Simulation summary

Compound	Case	Theory	Remark	Result
interstitial B in the W(110) subsurface	1.8 B atoms/nm², most stable site 2.15 to 4.3 Å deep	r2SCAN+rVV10 on rescaled rev-vdW-DF2 geometries	the same calculation in rev-vdW-DF2 missed its lab check on pure metals	E_abs(B) vs. BH3(g) − 3/2 H2(g) (exothermic if < 0) 1.14 eV; energy relative to the B adatom 2.39 eV
interstitial carbon beneath the stepped Ru(10-15) surface	1.0 C atoms/nm², most stable site 2.15 to 4.3 Å deep	RPBE on rescaled rev-vdW-DF2 geometries	the same calculation in rev-vdW-DF2 missed its lab check on pure metals	E_abs (C reference: CH4(g) − 2 H2(g), exothermic if < 0) 2.92 eV; energy relative to the C adatom 1.54 eV